Calculated properties

According to r²SCAN, a neutral Al_{Sc} center (site 1 of 3) in ScAlN2 (#99) (48-site supercell) has an average displacement of first-nearest-neighbor atoms away from the defect site of -0.080 Å and a max. displacement of host atoms of 0.116 Å.
According to r2SCAN+SOC, the (010) facet of Cs2BaCd2Se4 (#12) (6.7 Å slab) (remark: doubtful: it includes the strain energy of another functional's geometry) has a surface energy per unit area of 0.49 J/m^2.
According to EV93, the (100) surface of CaYZn4 (Immm) (4.4 Å film) has a work function of 3.06 eV.
At the TM level, a 2D slab of Li2OsCl6 (#148) (thickness of 2 layers) shows a work function of 6.13 eV.
According to GGA-PBEsol, the (010) surface of Zn5SSe2Te2 (Cm) (8.2 Å film) has a VBM depth below vacuum of 5.49 eV.
At the r2SCAN+SOC level, a neutral Te-on-Ge antisite in PdGeTe (P213) (24-atom cell) shows a DOS within ~0.4 eV of E_F of 0.320 states/eV per atom.
At the LAK level, H substituting for O (3-fold site) in M-type LuTaO4 (C2/c) (12.5% H) shows a total magnetic moment per cell of 1 μB and a maximum local spin moment of 0.631 μB.
According to r2SCAN+rVV10, an I_{Se} center (site 1 of 2) in Mo2SeTe3 (#1) (1-in-4 replacement) has a ΔE_sub of 1.31 eV.
According to r²SCAN, a Pb_{Nb} center (site 1 of 3) in TaNb6C2N5 (#187) (doped with 5.56% lead) has a lattice parameter a of 2.999 Å, a cell parameter along the c axis of 20.17 Å, a mean dopant–neighbour distance over the 6 closest atoms of 2.480 Å and an atomic volume change ΔΩ/Ω_0 of 1.811 %.
At the GGA-PBEsol level, a neutral Sc_{Cu} center in ScRhCu4 (#216) (24-atom cell, μ_i = μ_i(pure element)) shows a formation energy of 0.04 eV.
At the PET-OMat-S (machine-learned potential) level, FeNbGe2 (#129) shows a volume of 15.5 Å³ per atom.
At the r²SCAN level, a neutral Mg_{Zn} center in Mg6ZnAl (#156) (72-site supercell) shows an average displacement of first-nearest-neighbor atoms away from the defect site of 0.060 Å and a max. displacement of host atoms of 0.065 Å.
According to r2SCAN-L, Al substituting for Sn (site 1 of 4) in SrY2Sn9 (P4/mmm) (1 in 18) has a DOS within ~0.4 eV of E_F of 0.466 states/eV per atom.
At the HSE level, the (100) facet of BaMgAg (#139) (7.1 Å slab) (remark: doubtful: it includes the strain energy of another functional's geometry) shows a surface energy per unit area of 0.48 J/m^2.
According to r2SCAN+SOC, a neutral Se-on-Sn antisite (site 2 of 2) in TiSn2PtSe8 (P2/m) (24-atom cell, from the pure elements) (remark: doubtful: it includes the strain energy of another functional's geometry) has a formation energy of 1.64 eV.
At the GGA-PBEsol level, a La_{Y} center in YSc7 (#225) (1-in-4 replacement) shows a DOS within ~0.4 eV of E_F of 1.731 states/eV per atom.